crystal; symmetry; case; method; remark; result
Ag4BrClI2; I4mm; -; LDA; -; mean electron mass 0.18 electron masses
Sb4SSe2Te3; -; Bi substituting for Se (6-fold site) in a sheet, 1 in 4; r2SCAN; doubtful; work function 5.3 eV
rhombohedral Bi2Te2S; R-3m; isolated sheet, 2L; PET-OMAD-S+D3(BJ) (machine-learned potential); without LO-TO splitting; top optical phonon 260 cm⁻¹
tetragonal ordered SrHf0.5Zr0.5O3; I4/m; (100) surface plane, d_slab = 8.6 Å; optB88-vdW; -; electron affinity 2.1 eV